compound	symmetry	functional	result
Rh3BSb	P63/m	r2SCAN	shear modulus 65 GPa; Young's modulus 171 GPa
Sc3InS6	Fdd2	r2SCAN+rVV10	magnetic moment 0.00 μB/atom